Calculated properties

ordered Ga0.5Al1.5O3 in Cm; GGA-PBE; hole effective mass (harmonic mean over directions): 3.572 m₀
calcium hydride bromide, atomically thin sheet; GGA-PBEsol; hole effective mass (harmonic mean over directions): 2.952 m₀